formula; symmetry; system; method; remark; result
bixbyite-phase Y2O3 (111) surface after fluorination (3.1 × 10¹⁴ bridging F atoms/cm²); -; "C atom (in C5H7O2; bonded to H and 2 C) of reacted acetylacetone (enol) (split into C5H7O2 (on Y) and H (on O)), θ = 0.52 nm⁻²"; HSE06 ΔSCF on r²SCAN+rVV10 geometries; "not checked against measurements; other products may be lower"; C 1s core-electron binding energy shift (ΔCEBE) from the C whose bonded neighbours are H and 2 C in gas-phase H(acac) -1.03 eV
alpha-quartz silicon(IV) oxide; P3221; Zr–Sn complex (ZrSi–SnSi), charge-state-specific ground-state geometry; DFT (r2SCAN); "the supercell may bias an open shell's anisotropy; not checked against measurements"; "algebraically smallest eigenvalue of Pij, the elastic dipole tensor, in the +1 charge state with EF at the valence-band edge (positive if the crystal expands) -3.9 eV; elastic dipole P_mid (intermediate eigenvalue, positive for outward expansion of the crystal), charge +1, EF = VBM 2.0 eV; P_max(q = +1, EF = E_VBM), largest eigenvalue of the elastic dipole tensor (positive = expansion) 12.1 eV"
elementary step MoO2F2* → MoO2F* + F* on CO-covered Mo(110) with 10.7 preadsorbed CO per nm²; -; in-plane cell area 1.12 nm²; optB88-vdW//rev-vdW-DF2; "the same calculation in rev-vdW-DF2 missed its lab check on clean surfaces' barriers; the barrier may be too high, as the path starts above the reactants' lowest state; the layer rearranges into a higher form than its reference, and a lower one may exist"; "reaction barrier measured from the adsorbed reactant 1.36 eV; difference in gas-referenced transition-state energy between the covered and clean surfaces (covered − clean) 2.81 eV"
organosilicate glass (SiCOH) with 25% of its bridges as Si-CH2-Si (Si32C16O48H32 model); -; one H2 molecule, at one cell's bottleneck, in a ring of 8 Si, 2 C and 6 O atoms, centred 2.17 Å from the nearest atom of the undisturbed glass, closest contact H to H 2.06 Å; transition-state theory on r²SCAN+rVV10; "not checked against measurements; the glass is a bond-switching model; uncertain by an order of magnitude or more; a real film may be far more permeable"; "log_10 of the 25 °C dilute-gas permeability through that cell, expressed in mol s⁻¹ m⁻¹ Pa⁻¹ -20.1; log_10 of the 200 °C dilute-gas permeability through that cell, expressed in mol s⁻¹ m⁻¹ Pa⁻¹ -17.5; log_10 of the 400 °C dilute-gas permeability through that cell, expressed in mol s⁻¹ m⁻¹ Pa⁻¹ -16.2"
α-Al2O3(0001) (hydroxylated, bridging OH: 15.3 nm⁻²); -; "band of the bend of CH bonded to two C and Ru (mixed with the C-C stretch of CH bonded to two C and Ru; the 4th highest in wavenumber of 7 such; 2 modes per cell) at the reacting site after the step Ru(chd)(CO)3 → Ru(chd)(CO)2* + CO (chd = 1,3-cyclohexadiene), in-plane cell area of 1.4 nm²"; rev-vdW-DF2; "not checked against measurements; the product may have lower forms"; out-of-plane IR intensity per cell 2.0 km/mol
amorphous Ga2O3; -; "Ga atom (bonded to 5 O; to 4 O without the defect; 2.43 Å from the defect) at interstitial H (charge -1; as a hydroxyl; nearest metals Ga at 2.4 Å, Ga at 2.4 Å, Ga at 2.6 Å, Ga at 2.6 Å and Ga at 2.6 Å)"; HSE06 on r²SCAN geometries; "such values missed their lab check; a learned potential made the glass; metals trap two of the electrons; includes a lasting rearrangement of the glass"; ⁷¹Ga quadrupole coupling C_Q (eQV_zz/h) 4.0 MHz
a free-standing (001) film of 6 cation layers cut from polar orthorhombic (Pca21) HfO2; -; polar axis c, with 1 H2O taken up on each face per 26 Å² cell, faces named by its polarization as cut; r²SCAN+rVV10; "not checked against measurements; the film left that phase as it relaxed, and what it became depends on the search"; "half the slab's total excess 2D stress along the 5.01 Å lattice vector (tensile positive) -3.47 N/m; excess stress per surface transverse to the 5.01 Å cell edge (positive values tensile) 3.21 N/m; magnitude of the excess shear stress per face along the 5.01 Å cell edge 0.98 N/m"
diamond cubic elemental silicon; Fd-3m; Sb–Au complex (SbSi–AuSi), charge-state-specific ground-state geometry; DD-r²SCAN; the spin is unsure; "(0/1−) thermodynamic transition level above the valence band edge 0.74 eV; dε(0/-1)/dP, referenced to the VBM 5 meV/GPa; pressure derivative of the (0/-1) level depth below the conduction-band minimum -22 meV/GPa"
orthorhombic zirconium disilicide; Cmcm; Na replacing Si (NaSi), energetically preferred site among the inequivalent ones; DFT (r2SCAN); not checked against measurements; solution energy of Na relative to bulk Na and bulk Si 1.73 eV
antiparallel bilayer of CdI2-type ZnCl2 on HfS2 sliding from AbC AcB to AbC BaC stacking; -; stacking listed bottom to top, anions in uppercase, layers strained to a common in-plane lattice constant; r²SCAN+rVV10; not checked against measurements; "unit-cell parameter 3.589 Å; equibiaxial strain in the HfS2 layer -1.05 %; biaxial strain of the CdI2-type ZnCl2 layer 1.77 %; change in the electrostatic potential offset (upper vacuum plateau minus lower) -24.3 mV; switchable out-of-plane polarization P_2D (half the absolute change in dipole per area) 0.108 pC/m; interlayer binding energy in AbC AcB stacking 14.45 meV/Å²"
amorphous indium zinc oxide with an atomic In:Zn ratio of 2:1; -; "O atom (bonded to 4 In; 3.78 Å from the defect) (the lower in coupling of 2 such) at interstitial H (charge -1; as a hydroxyl; nearest metals In at 2.4 Å, In at 2.7 Å, In at 2.7 Å, In at 2.8 Å and Zn at 2.8 Å)"; HSE06 on r²SCAN geometries; "such values missed their lab check; a learned potential made the glass; the structure isn't a minimum in HSE06; it may ionize in a larger cell; metals trap two of the electrons, and in HSE06 such forms are almost never as stable as charge +1"; ¹⁷O quadrupolar coupling constant C_Q -1.61 MHz
OH/H-terminated Ge(100)-(2×1) (one of each per dimer, all OH on the same side of the dimer row); -; "surface Ge atom (bonded to 3 Ge, and to N of the adsorbate; 1.6 Å below the adsorbate-free surface's top heavy atom) beside reacted Hf(NMe2)4 (turned into C8H26HfN4O (with H2O from the slab, on Ge and O)), θ = 0.78 nm⁻²"; r²SCAN ΔSCF on r²SCAN+rVV10 geometries; "its lab check passed, but had no case like this; a 3p hole stands in for the 3d one; other products may be lower"; "Ge 3d5/2 core-level binding energy (CLBE, from the surface's pre-adsorption vacuum level, aligned to one measured peak) 34.27 eV; Ge 3d5/2 core-level shift with respect to the substrate line 0.43 eV; initial-state Ge 3d5/2 chemical shift referenced to the substrate signal 0.28 eV; final-state (screening) contribution to the Ge 3d5/2 binding energy shift from the substrate line 0.15 eV"
zinc-blende SiGe; F-43m; Ni on Si's site, an ordered alloy, charge +1, spin 1/2, about C3v symmetry, nucleus: Ni with 4 Ge at 2.31 to 2.35 Å, part of the defect and with the most spin; DD-PBE0 on HSE06 geometries; "transition-metal guests' couplings missed their lab check; sensitive to the k-mesh; much of the isotropic part may be the PAW potential's error; rough, as it's sensitive to the k-mesh; the orbital term is left out, and may be large"; A_iso(⁶¹Ni) 13.7 MHz
adsorption system of SiH2I2 on hydroxylated In2O3(111) (bixbyite), 3.4 bridging OH nm^-2; -; non-dissociative adsorption, θ = 0.56 nm⁻²; r²SCAN+rVV10; "not checked against measurements; at best metastable, as a reacted form is lower in r2SCAN+rVV10"; Ead (negative values indicate attraction to the surface) -1.43 eV
BAs (F-43m) with a substitutional tin concentration of 1.1×10²¹ cm⁻³ (3.12% of the boron sublattice); -; periodic neutral impurities, r2SCAN lattice of the undoped host, spin-orbit coupling neglected; TASK on r²SCAN geometries; not checked against measurements; "ratio of doped to pristine band group velocity at the Fermi level, with supercell folding corrected for 0.96; unfolded spectral weight at the Fermi wave vector kF 78 %; relative Sn weight in the band's Fermi-surface states 7.5 %; pre-doping band weight on the replaced atom at EF 1.4 %"
4H-carborundum; P63mc; Al in an interstitial position (Al_i), 4H polytype, +1 charge state, defect concentration 1×10²⁰ cm⁻³, free-carrier scattering neglected; HSE06 (partly with r²SCAN force constants) + T-matrix and Boltzmann transport; "the same calculation in r2SCAN missed its lab check on dopants that give free carriers; the defect's scattering is probably a little low; from a small supercell, whose images affect the defect strongly"; "κ_lat perpendicular to c at room temperature 220 W/m·K; c-axis lattice thermal conductivity κL at room temperature 203 W/m·K"
reactant complex (RC) for the ligand-exchange reaction InH2Cl + BH3 → InH3 + BH2Cl in the gas phase; -; singlet state; ωB97X-D3(BJ); -; "relative entropy at 298 K and 1 bar (vs. separated reactants) -135.1 J/(mol K); internuclear distance R(In–B) of the additional bond between the two reactant fragments 2.35 Å; Mayer bond order of the additional In–B bond between the two reactants 0.38; internuclear distance R(H–B) of the additional bond between the two reactant fragments 1.29 Å; Mayer bond order of the additional H–B bond between the two reactants 0.61; Hirshfeld fragment charge (first reactant) 0.24 e"
missing O atom near the interface of noncrystalline SiO2 with the β-Ga2O3(-201) surface; -; 3.0 Å from interface 2 on the β-Ga2O3 side, 4-fold Ga-coordinated site; hybrid DFT (HSE06); "one site in one model; shallow levels aren't counted; includes a wider rearrangement of the stack"; "equilibrium charge state for EF at EV of β-Ga2O3 2 e; ground-state charge q at the n-type limit (EF = CBM) of β-Ga2O3 0.00 e"
As_2O≡Ga• near Al2O3 on cation-terminated In0.5Ga0.5As(001); -; 0.5 Å into the In0.5Ga0.5As from interface 1, the upper cation-terminated (001) face of In0.5Ga0.5As against Al2O3, total charge 0, reaction: among the atoms of Ga-H + HCl, a step that breaks Cl-H and forms In-Cl, Al-O and H-H; HISS; "one path at one site in one model; a more direct path may be much lower; the H2 is bound to the site; an end point may not be fully relaxed; not checked against measurements"; relative energy of the transition structure (zero: neutral passivated defect alone + gaseous HCl) 0.39 eV
AlN(10-10) with OH on every surface Al and H on every surface N, one per atom; -; "reaction O-H* + Si2Cl6 → O-Si(SiCl3)Cl2* + HCl (first ligand exchange; SiCl3 = trichlorosilyl), A = 0.93 nm² per surface cell"; rev-vdW-DF2//r²SCAN+rVV10; "r2SCAN+rVV10 missed its lab check on barriers; a barrierless path may exist; a lower path may exist"; "Ea from the adsorbed state 0.37 eV; TS energy vs. separated reactants -0.15 eV; reverse activation energy from an intermediate 1.00 eV; effective energy barrier including the desorption step (largest climb from any state to any later state) 0.45 eV"
single interstitial Ru atom in a-ZrSiO4; -; mean over the most stable site of each cell; DFT (r2SCAN); "not checked against measurements; a learned potential made the glass"; "(4+/3+) thermodynamic transition level above the valence band edge 0.77 eV; (3+/2+) thermodynamic transition level above the valence band edge 1.64 eV; (2+/1+) thermodynamic transition level above the valence band edge 2.05 eV; (1+/0) thermodynamic transition level above the valence band edge 2.83 eV; (0/1−) thermodynamic transition level above the valence band edge 3.61 eV"
amorphous 2:1:3 indium-gallium-zinc oxide; -; "O atom (bonded to 1 In and 2 Zn; 3.84 Å from the defect) at an O vacancy (charge +2; the missing O was bonded to 2 In and 1 Zn; nearest metals Zn at 2.1 Å, In at 2.4 Å, In at 2.8 Å, Zn at 3.1 Å and Zn at 3.1 Å)"; DFT (r2SCAN); "not checked against measurements; a learned potential made the glass; includes a lasting rearrangement of the glass; without the cell's charged background, about 0.2 eV higher per unit of positive charge; with the core hole its sign may differ"; "initial-state oxygen 1s core-electron binding energy minus its mean value in the film without defects -0.27 eV; O 1s binding energy shift without final-state effects, relative to the same atom in the absence of the defect -0.18 eV"
first transition state for Sn–O bond cleavage in Sn(OH)3-OSn(OH)3 (SnO2 cluster model) by HF in water; -; "6 further explicit waters, etchant at 1 mol/L, a path on which the metal first binds the new group; at this point: Sn-F forms and 2 H transfers"; B3LYP-D4/C-PCM; -; "Sn–O distance to the leaving group 2.122 Å; magnitude of the imaginary vibrational frequency 48 cm^-1; r(Sn–F, forming) 3.197 Å; forming bond–leaving group bond angle 91 degrees"
shorted metal-ferroelectric-metal structure of Pca2_1 Hf0.5Zr0.5O2(001) with V-terminated VN(111) as top and bottom electrodes; -; 8 cation planes thick, ordered alloy, rock-salt VN strained to fit the film, abrupt single-domain model, polarization counted from cubic fluorite, polarized from bottom to top, with one O moved from the film's outermost layer into the electrode at the top interface, one per 79 Å², neutral cell; PBEsol on r²SCAN+rVV10 geometries; "the same calculation in r2SCAN+rVV10 missed its lab check; an electrode reconstructed; the vacancy moved or changed its form; the defect may be spread over several sites; includes a change in the film far from the defect"; energy to remove that O from the film and insert it into the electrode 1.48 eV